PBE predicts that SnGeSeTe [P4mm] (+1.5% uniaxial deformation along [100]) has a volume of 29.7 Å³ per atom.
r2SCAN predicts that Pb8SnSiGe2 [I4/mmm] has a volume of 31.3 Å³ per atom.